Calculated properties

With DFT (r2SCAN), we obtain for the (Ga$_{\mathrm{Zr}}$–N$_{\mathrm{O}}$) defect complex in monoclinic zirconia [P2$_{1}$/c, No. 14] (charge +2, on the O site with 3 Zr at 2.05 to 2.16 Å, atom: Zr with 6 O at 2.03 to 2.25 Å and 1 N at 2.43 Å, 2.2 Å from the defect) a net Bader charge on Zr in the ground state of 2.62 e and a change in Zr Bader charge relative to the perfect crystal of -0.05 e.